{"compound": "AuAg4In(1 0 0) slab", "space_group": "C2/m", "system": "13.0 Å slab", "method": "HSE06", "work function [eV]": 4.12}
{"compound": "Nb4RhPt3(1 1 0) slab", "space_group": "P4/mmm", "system": "9.9 Å slab", "method": "HSE06", "work function [eV]": 4.35}
{"compound": "Fr2NbBr6(1 1 1) slab", "space_group": "Fm-3m", "system": "12.4 Å slab", "method": "r2SCAN", "work function [eV]": 3.96}
{"compound": "Sr2GdO4(0 1 0) slab", "space_group": "Pbam", "system": "10.0 Å slab", "method": "r2SCAN", "work function [eV]": 4.20}
{"compound": "CaPtAl", "system": "(100) surface slab, t ≈ 7 Å, outermost Al atoms replaced with Ga", "method": "LDA", "work function [eV]": 4.18}
{"compound": "Zr2PtGe(0 1 0) slab", "space_group": "P21/m", "system": "5.9 Å slab", "method": "r2SCAN", "work function [eV]": 3.63}
{"compound": "Fe3PtPd2(1 1 0) slab", "space_group": "Pmmm", "system": "8.7 Å slab", "method": "PBEsol", "work function [eV]": 4.99}
{"compound": "Mg4PdBi(0 0 1) slab", "space_group": "C2/c", "system": "5.3 Å slab", "method": "r2SCAN+SOC", "work function [eV]": 3.90}